Simulation summary

HSE06 gives nitrogen replacing sulfur (N(S)) (site 2 of 3) in a sheet of Hf1 Pt2 S3 Se3 (1 of 9 replaced) (remark: doubtful) an EA of 5.1 eV. HSE06 gives K1 Na1 O2 Zn1 (001) (space group No. 15) (8.9 Å thick film) an EA of 1.5 eV. HISS gives vanadium nitride (110) (space group No. 109) (5.6 Å thick film) an EA of 2.5 eV. HISS gives ordered Cd0.2Hg0.4Zn0.4Se (010) (space group No. 44) (4.2 Å thick film) an EA of 3.7 eV. HISS gives the (010) surface of Ga2AlB2P5 (space group Cm) (7.1 Å film) an EA of 4.2 eV. PBEsol+D3(BJ) gives ordered Ga0.75Al0.25P0.75Sb0.25 (11-20) (space group No. 160) (6.0 Å thick film) an EA of 4.9 eV. PBEsol gives a (111) slab of cesium hexachlorocerate(IV) (space group No. 225) (18.3 Å thick film) an EA of 5.2 eV. PBEsol predicts that barium copper sulfur fluoride (100) (space group No. 129) (4.0 Å thick film) has an EA of 2.6 eV. EV93 gives iron(II) selenate (100) (space group No. 31) (11.9 Å thick film) (remark: not the ground state) an EA of 4.5 eV. HSEsol predicts that P2 Pd1 Rb2 (100) (space group No. 63) (6.5 Å thick film) has an EA of 0.7 eV. mBEEF gives La2 Li1 O6 Ta1 (11-20) (space group No. 148) (11.3 Å thick film) (remark: doubtful: the cells may differ in a second way, such as a distortion that only some of them made, so their differences needn't come from the stated change) an EA of 2.6 eV. LDA gives Hg2 Mg1 Te3 (100) (space group No. 44) (9.2 Å thick film) an EA of 4.4 eV. rVV10 predicts that a 2D sheet of I6 Mn2 Pb1 (space group No. 12) (2-layer) has an EA of 4.4 eV. r2SCAN+D3(BJ)-ATM predicts that Al1 N1 O1 Zn1 (100) (space group No. 29) (5.5 Å thick film) has an EA of 3.1 eV. HSE06 gives ordered InCl0.6I0.4 (100) (space group No. 12) (6.3 Å thick film) an EA of 2.7 eV. LDA predicts that a sheet of PdGeS3 (space group Cmc21) (2 layers) has an EA of 5.0 eV. HSE06 gives Ir1 O5 Ti2 (001) (space group No. 12) (9.7 Å thick film) an EA of 2.8 eV. r2SCAN+D3(BJ) gives a sheet of WMo2S4Te2 (space group Cm) (1 layer) an EA of 3.9 eV. HSE06 gives Ba2 O5 Rb1 Ta1 (100) (space group No. 71) (6.1 Å thick film) an EA of 1.1 eV. HISS gives Cd1 Cl4 K2 (100) (space group No. 12) (5.7 Å thick film) an EA of 1.6 eV. PBEsol predicts that ordered Cd0.4Zn0.6S0.8Se0.2 (100) (space group No. 44) (3.9 Å thick film) has an EA of 3.6 eV. HSE06 gives Fr1 Sc1 Se2 (11-20) (space group No. 194) (6.0 Å thick film) an EA of 2.0 eV. HISS gives ordered AlP0.6As0.4 (100) (space group No. 5) (13.2 Å thick film) an EA of 4.6 eV. rVV10 predicts that a 2D sheet of Hf1 Mo1 Se10 Sn3 (space group No. 8) (1L) (remark: doubtful) has an EA of 5.5 eV. HSE06+D3 predicts that a sheet of ZrTeS4 (space group C2/m) (1 layer) has an EA of 4.5 eV. HSEsol gives a sheet of Sb2SSeTe an EA of 4.6 eV. r2SCAN+D4 gives ordered InP0.75As0.25 (11-20) (space group No. 160) (6.3 Å thick film) an EA of 4.5 eV. MS0 gives a (110) film of Ba2AuSb (about 12 Å thick (on the ordered crystal's own axes), with As for the outermost Sb) an EA of 2.2 eV. HSE06 predicts that Sn2 Te5 (010) (space group No. 12) (10.7 Å thick film) has an EA of 3.9 eV. PBEsol gives Ag2 Ba2 S2 Se1 (001) (space group No. 12) (17.8 Å thick film) an EA of 3.2 eV. BLYP predicts that a neutral Se vacancy (next to 3 Al) in a sheet of InAlSe3 (45-atom cell) (remark: doubtful) has an EA of 5.4 eV. PBEsol gives Li1 Rh1 Sn1 Zr1 (110) (space group No. 216) (4.5 Å thick film) an EA of 3.2 eV.